DFT results

kyanite (Al2SiO5) [No. 2], +1.5% uniaxial strain along [010] by G0W0+BSE -> refractive index n at 589 nm with electron-hole interaction 1.695; vs measured: unstrained Al2SiO5 (kyanite, P-1): refractive index = 1.72 (natural mineral)
β-CuCNS [No. 186] by HSE06+BSE -> refractive index n at 589 nm with electron-hole interaction 2.320
cubic krypton (Kr) [No. 225], at 8 GPa by HSE06+BSE -> refractive index n at 589 nm with electron-hole interaction 1.761; vs measured: Kr (solid, Fm-3m) at ambient pressure: refractive index = 1.367 (at 589 nm, 67 K)
YIn3B4O12 [R32], at 16 GPa by G0W0+BSE -> refractive index n at 589 nm with electron-hole interaction 1.835
monoclinic MgSiS3 [No. 15] by HSE06+BSE -> refractive index n at 589 nm with electron-hole interaction 2.495
monoclinic Sr2MgO2I2 [No. 12], +2% biaxial strain in the (001) plane, other dimensions held by HSE06+BSE -> refractive index n at 589 nm with electron-hole interaction 2.175
TeO2 [P42/mbc] by HSE06+BSE -> refractive index n at 589 nm with electron-hole interaction 2.364; vs measured: TeO2 (phase not stated): refractive index = 2.35 (visible)
orthorhombic magnesium silicon nitride, +1.6% uniaxial strain along [001], other dimensions held by HSE06+BSE -> refractive index n at 589 nm with electron-hole interaction 2.160
orthorhombic Zn2PN3 [No. 36] by HSE06+BSE -> refractive index n at 589 nm with electron-hole interaction 2.263
orthorhombic calcium orthostannate (Ca2SnO4) [No. 55], +3% biaxial strain in the (010) plane by HSE06+BSE -> refractive index n at 589 nm with electron-hole interaction 2.005
monoclinic lead yttrium niobium oxide Pb2YNbO6 [No. 12], +2.4% biaxial strain in the (001) plane by HSE06+BSE -> refractive index n at 589 nm with electron-hole interaction 2.638
monoclinic dibromogermane (GeH2Br2) [No. 12], on the lattice of GeH2Cl2 by HSE06+BSE -> refractive index n at 589 nm with electron-hole interaction 2.599
trigonal InSiO3 [No. 162], -1% uniaxial strain along [1-100] by G0W0+BSE -> refractive index n at 589 nm with electron-hole interaction 1.912
orthorhombic Ge2N2O [No. 36], +3.38% shear strain between [100] and [010] by HSE06+BSE -> refractive index n at 589 nm with electron-hole interaction 2.087; vs measured: Ge2N2O (phase not stated): refractive index = 1.8 (film, GeO2 layer nitrided by long ammonia anneal)
orthorhombic-I hafnium oxide [No. 61], +4.5% shear strain between [001] and [010] by HSE06+BSE -> refractive index n at 589 nm with electron-hole interaction 2.221; vs measured: unstrained HfO2 (phase not stated): refractive index = 1.95 (infrared)
orthorhombic aluminum tetraoxycarbide (Al4CO4) [No. 36], +2% biaxial strain in the (001) plane by G0W0+BSE -> refractive index n at 589 nm with electron-hole interaction 1.861; vs measured: unstrained Al4CO4 (orthorhombic): refractive index = 2.01 (at 589 nm, greatest principal value)
tetragonal Mg2SnSiN4 [No. 82], -4.5% biaxial strain in the (001) plane, other dimensions held by G0W0+BSE -> refractive index n at 589 nm with electron-hole interaction 2.208
cubic potassium ytterbium bromide KYbBr3 [No. 221], +1.5% biaxial strain in the (111) plane by HSE06+BSE -> refractive index n at 589 nm with electron-hole interaction 1.875
trigonal CaBeAsH [No. 156], on the lattice of CaBePH by HSE06+BSE -> refractive index n at 589 nm with electron-hole interaction 3.408
trigonal potassium sodium tantalum oxide K2NaTa3O9 [No. 164] by HSE06+BSE -> refractive index n at 589 nm with electron-hole interaction 2.336
HfZrSnO6 [I4mm] by HSE06+BSE -> refractive index n at 589 nm with electron-hole interaction 2.273
LiTaO3 [R-3c] by G0W0+BSE -> refractive index n at 589 nm with electron-hole interaction 2.395; vs measured: LiTaO3 (R3c): refractive index = 2.175 (single crystal, at 589 nm)
orthorhombic ordered Ga0.4Al0.6N [No. 44], +6.75% shear strain between [001] and [100] by HSE06+BSE -> refractive index n at 589 nm with electron-hole interaction 2.288
BeGeN2 [I-42d] by HSE06+BSE -> refractive index n at 589 nm with electron-hole interaction 2.295
ZnSc2SnO6 [R3] by G0W0+BSE -> refractive index n at 589 nm with electron-hole interaction 2.153
Ruddlesden-Popper strontium orthostannate [No. 139], at 1.5 GPa by HSE06+BSE -> refractive index n at 589 nm with electron-hole interaction 2.035
hexagonal ScB2N3 [No. 176], on the lattice of AlB2N3 by G0W0+BSE -> refractive index n at 589 nm with electron-hole interaction 2.446
zinc-blende beryllium sulfide [No. 216], +1.5% biaxial strain in the (111) plane by HSE06+BSE -> refractive index n at 589 nm with electron-hole interaction 2.506
LuHI2 [P63/mmc] by HSE06+BSE -> refractive index n at 589 nm with electron-hole interaction 2.646
6H-SiC [P63mc] by HSE06+BSE -> refractive index n at 589 nm with electron-hole interaction 2.656; vs measured: refractive index = 2.67 (α, 6H)
AgAlO2 [P63/mmc] by HSE06+BSE -> refractive index n at 589 nm with electron-hole interaction 2.474
orthorhombic YHfNO2 [No. 24], at 20 GPa by HSE06+BSE -> refractive index n at 589 nm with electron-hole interaction 2.400